Computed values

When a 2D sheet of ZnGeBr6 in R3 (1-layer) is calculated with revPBE+D3, the theoretical band gap is 1.43 eV.
When AlGa2PAs2 in Imm2 is calculated with HSE06@PBE, the theoretical band gap is 1.84 eV.